First-principles data

[r2SCAN] W₅Nb₄ (C2/m): average volume per atom = 16.7 Å3/atom
[PBEsol] Lu₂BiSbO₆ (R3) (remark: without LO-TO splitting): highest optical phonon frequency at Γ = 642 cm^-1
[HSE12] ordered Cd₀.₂Zn₀.₈S₀.₂Te₀.₈ (Imm2): average volume per atom = 28.0 Å3/atom
[PBEsol] Sb₃AlN₃P (P3m1) (remark: without LO-TO splitting): highest optical phonon frequency at Γ = 625 cm^-1
[BLYP+U] CoIr3Sb4Te4 (R3): calculated band-gap energy = 0.56 eV
[PET-MAD-S 1.6 (machine-learned potential)] Sr3As2 (P-3m1) (remark: doubtful: it relaxed to a cell whose proportions differ from the given one's by over 8%): maximum phonon frequency at Γ (simulation cell) = 171.3 cm^-1
[PBEsol] Mo₂SnP (Pmn2₁): θD^el = 395.0 K
[MACE-MPA-0 (machine-learned potential)] InGaAlSb₃ (Cc): maximum phonon frequency at Γ (simulation cell) = 288.4 cm^-1
[PBEsol+SOC] SrMoF₆ (P312): highest spin magnetic moment among all atomic sites = 1.672 μ_B, maximum absolute local orbital moment = 0.263 μ_B
[HSE06] Sc₂Al₃AgSe₈ (Imm2): theoretical density = 4.642 g cm⁻³, mean nearest-neighbour distance = 2.497 Å, length of lattice vector a = 7.641 Å, cell length b = 7.699 Å, unit-cell parameter c = 11.07 Å, mean interatomic distance between scandium and its 4 nearest neighbouring atoms = 2.656 Å
[r2SCAN+D3(BJ)-ATM] FrAgCu₂Se₂ (C2/m): ΔEf = -0.47 eV atom⁻¹
[r2SCAN+D4] LiAgO2 (C2/c): conduction-band effective mass = 1.05 mₑ